HSE06 on r2SCAN geometries predicts that one extra Rh atom in 7% F fluorosilicate glass (SiOF) (charge -1, Fermi level at mid-gap, mean over cells' lowest sites) (remark: not checked against measurements; the glass is a bond-switching model) has a solution energy referenced to the isolated Rh atom of 1.28 eV.
r2SCAN+rVV10 gives one Ar atom in TiO2 glass (at one cell's lowest site, centred 2.11 Å from the nearest atom of the undisturbed glass, closest contact Ar to O 2.61 Å) (remark: not checked against measurements; a learned potential made the glass) a solution energy (relative to the free gas, negative if bound) of 1.14 eV and a ZPE correction to the solution energy of 0.03 eV.
RPBE on r2SCAN geometries predicts that Co incorporated on the Al sublattice in Al1 C1 Ti2 in P63/mmc, No. 194 (remark: not checked against measurements) has a heat of solution of cobalt (references: bulk Co and bulk Al) of 1.83 eV.
optB86b-vdW on r2SCAN geometries gives Ru incorporated on the Mo sublattice in Mo1 N1 in Pnma, No. 62 (rich limits set by the pure elements or spontaneous vacancies, ignoring other compounds) (remark: not checked against measurements; the perfect host can distort, which makes this less sure) a heat of solution of bulk ruthenium at the Mo-rich limit of 1.88 eV and a heat of solution of bulk ruthenium at the N-rich limit of 0.81 eV.
r²SCAN gives Ag on Ta's site in Ta4N5 in I4/m (remark: not checked against measurements) a heat of solution of silver (references: bulk Ag and bulk Ta) of 5.07 eV.
r²SCAN gives S at an interstitial site in Al1 Ni1 in Pm-3m, No. 221 (most stable site, S next to 4 Ni and 2 Al, S taken from S2 gas) (remark: not checked against measurements) a solution energy without ZPE correction of 3.64 eV and a zero-point-corrected energy of solution ΔE_sol of 3.69 eV.
DD-PBE0 on r2SCAN geometries predicts that an Zn atom inserted into amorphous In2O3 (charge +2, Fermi level at mid-gap, mean over cells' lowest sites) (remark: not checked against measurements; a learned potential made the glass) has a solution energy referenced to the isolated Zn atom of -4.46 eV.
r²SCAN predicts that Al at a substitutional site in Rh in Fm-3m, No. 225 (remark: not checked against measurements) has an E_sol(Al) vs. bulk Al of -2.00 eV.